Computed values

We ran r²SCAN on VCr2Co5 (#139) and found that its states at the Fermi level is 0.58 per eV per atom.

We ran r2SCAN+rVV10 on AgPd2Te4 (#10) and found that its interband ε2 (3 eV) is 7.1 and its interband ε2 (5 eV) is 5.9.